DFT results

SnGe2 (space group #12), (001) biaxial strain, ε = +3% / DFT (r2SCAN) / electronic DOS in a window of about ±0.2 eV centered on the Fermi energy: 0.038 states/eV per atom